{"formula": "Ag4InBi intermetallic", "sg": "F-43m, no. 216", "case": "neutral Bi-on-Ag antisite defect, 24-atom host supercell, chemical potentials taken from the elemental phases", "xc": "PBEsol", "defect formation energy [eV]": 0.6}
{"formula": "In6 S2 Se3 Te1", "sg": "Cm, no. 8", "case": "neutral Te-on-S antisite defect (site 2 of 2), 36-atom host supercell, chemical potentials taken from the elemental phases", "xc": "r²SCAN+D4+SOC", "remark": "doubtful: it includes the strain energy of another functional's geometry", "defect formation energy [eV]": 0.7}
{"formula": "Sc3Co2Zn3", "sg": "P-62m", "case": "neutral Zn interstitial, 24-atom cell, from the pure elements", "xc": "LDA", "remark": "doubtful: it includes the strain energy of another functional's geometry", "defect formation energy [eV]": -0.4}
{"formula": "S4 Te2 Zr3", "sg": "P3m1, no. 156", "case": "neutral Zr vacancy (site 2 of 3), 36-atom host supercell, chemical potentials taken from the elemental phases", "xc": "r2SCAN", "remark": "doubtful: it includes the strain energy of another functional's geometry", "defect formation energy [eV]": 5.2}
{"formula": "ordered WS1.5Te0.5", "sg": "P2/m, no. 10", "case": "neutral S vacancy (site 2 of 3), 24-atom host supercell, chemical potentials taken from the elemental phases", "xc": "rVV10", "defect formation energy [eV]": 3.6}
{"formula": "Ag2Cu5Al5 intermetallic", "sg": "P3m1, no. 156", "case": "neutral Cu-on-Al antisite defect (site 5 of 5), 48-atom host supercell, chemical potentials taken from the elemental phases", "xc": "LDA", "remark": "doubtful: it includes the strain energy of another functional's geometry", "defect formation energy [eV]": -0.4}
{"formula": "La5CoSn intermetallic", "sg": "P4/mmm, no. 123", "case": "neutral Co-on-Sn antisite defect, 28-atom host supercell, chemical potentials taken from the elemental phases", "xc": "WC", "remark": "doubtful: it includes the strain energy of another functional's geometry", "defect formation energy [eV]": 3.8}
{"formula": "Ti5Mo3 intermetallic", "sg": "Pmm2, no. 25", "case": "neutral Mo-on-Ti antisite defect (site 4 of 4), supercell of 32 atoms, under molybdenum-rich conditions", "xc": "vdW-DF3-opt1", "remark": "doubtful: it includes the strain energy of another functional's geometry", "defect formation energy [eV]": -0.2}
{"formula": "titanium gallium aluminum nitride (Ti4GaAlN2)", "sg": "P-6m2, no. 187", "case": "neutral interstitial O atom, 32-atom host supercell, chemical potentials taken from the elemental phases", "xc": "r²SCAN+rVV10", "remark": "doubtful: it includes the strain energy of another functional's geometry", "defect formation energy [eV]": -3.5}
{"formula": "TiAu9 intermetallic", "sg": "C2/m, no. 12", "case": "neutral Au vacancy (site 1 of 5), supercell of 30 atoms, under gold-rich conditions", "xc": "r2SCAN", "defect formation energy [eV]": 0.4}
{"formula": "BaPd5Au7", "sg": "C2", "case": "neutral Au vacancy (next to 7 Au, 1 Ba and 6 Pd), 26-atom cell, from the pure elements", "xc": "r2SCAN", "defect formation energy [eV]": 1.0}
{"formula": "tantalum niobium phosphide (TaNb2P3)", "sg": "Cm, no. 8", "case": "neutral Nb-on-Ta antisite defect (site 2 of 2), 48-atom host supercell, chemical potentials taken from the elemental phases", "xc": "PBEsol", "remark": "doubtful: it relaxed to a cell whose proportions differ from the given one's by over 8%", "defect formation energy [eV]": -0.2}